First-principles data

amorphous SiO2 film surface with an areal OH density of 4.1/nm², reaction Mo(CO)6 → Mo(CO)5* + CO at a full inhibitor layer of 2,2,6,6-tetramethyl-3,5-heptanedione (enol) (bound by Hthd + OH* → C11H19O2* + H2O; 1.4 per nm²), A = 1.45 nm², P = 10 Pa / transition-state theory on r²SCAN+rVV10 (remark: not checked against measurements; one patch of a glass that a learned potential made; the reference layer relaxed to a lower form; the separated products may be too high; the slab has a lower form; with estimated vibrations) / E_a for desorption of the gaseous product (Arrhenius, 250 °C): 0.09 eV / log10 of the pre-exponential factor for product desorption in s⁻¹ at 250 °C: 13.5 / log10[k_des(product) (s⁻¹)] at 250 °C: 12.7